Computed values

crystal, symmetry, system, theory, remark, result
Zr2S, Cmcm, -, PBEsol, "doubtful: the average over energy may be far from the value at the Fermi level itself, and can even change the other way", D(E) averaged from about 0.4 eV below to about 0.4 eV above EF 0.601 states/eV per atom
Hf2NbSe2Te4, P3m1, "neutral Se vacancy defect (site 1 of 2), calculated in a cell of 36 atoms", r2SCAN+D3(BJ)+SOC, -, D(E) averaged from about 0.4 eV below to about 0.4 eV above EF 0.439 states/eV per atom
La2Rh2Zn, C2/c, "(001) surface, 7.7 Å film", PET-OMAD-S (machine-learned potential), -, surface energy 1.3 J m-2
InGaPAs, Pmm2, "(010) surface, 10.2 Å film", PBEsol, -, surface energy 0.7 J m-2
Y7Pd2S2, Imm2, "(010) surface, 7.4 Å film", HISS, -, D(E) averaged from about 0.2 eV below to about 0.2 eV above EF 0.939 states/eV per atom
Hf3Se4Te2, P3m1, -, r2SCAN, -, D(E) averaged from about 0.4 eV below to about 0.4 eV above EF 0.148 states/eV per atom
ScAlN2, P2/m, "neutral Sc vacancy (site 2 of 3), 32-atom cell", DD-r2SCANH, -, calculated gap between the highest occupied and lowest unoccupied levels 0.000 eV; net spin magnetic moment per cell 3 μ_B; maximum atom-resolved spin moment 0.651 μ_B
(0001) Nb2W3Mo4 surface, P-3m1, 16.6 Å thick film, PBEsol, -, D(E) averaged from about 0.2 eV below to about 0.2 eV above EF 0.659 states/eV per atom
BaAgSbSe3, P21/m, -, HSE06, -, calculated largest spacing between adjacent energy levels near the Fermi level 1.262 eV; calculated gap between the highest occupied and lowest unoccupied levels 1.262 eV
LaTa4O12, Im-3m, "neutral O vacancy defect, calculated in a cell of 34 atoms", r2SCAN, -, D(E) averaged from about 0.4 eV below to about 0.4 eV above EF 0.000 states/eV per atom
tantalum phosphide, I41md, "neutral interstitial Ta, calculated in a cell of 36 atoms", HSE06, -, calculated gap between the highest occupied and lowest unoccupied levels 0.000 eV
MnAu2Zn, Fm-3m, "(110) surface, 4.4 Å film", optPBE-vdW, -, work function Φ 4.6 eV
(010) VTaO4 surface, P21/c, 4.7 Å thick film, HSE06, -, conduction band minimum below the vacuum level 4.1 eV
Y4Co2In3Ga, Cm, -, PET-OMat-S (machine-learned potential), -, average volume per atom 23 A^3/atom
Hf3TiV2Ta4C10, Pm, -, r2SCAN, -, D(E) averaged from about 0.4 eV below to about 0.4 eV above EF 0.303 states/eV per atom; mixing enthalpy with respect to R3m Ti2VTa2C5 and R3m Hf2VTa2C5 5.277 meV/atom
Ca3Pd9B2Sn, P-3m1, "Cd substitutional on Ca (12-fold site), substituted fraction x = 1/6", PET-OMAD-S (machine-learned potential), -, substitution energy 1.0 eV